Calculated properties

| crystal | symmetry | system | theory | remark | result |
|---|---|---|---|---|---|
| NiAs-type SnCu | - | (10-10) slab, t_film = 7.1 Å | DFT-PBE | doubtful: it includes the strain energy of another functional's geometry | surface energy 1.10 J/m2 |
| Hg2ZnTe3 | Imm2, no. 44 | (010) slab, t_film = 13.8 Å | DFT-PBEsol | - | ionization energy 4.96 eV |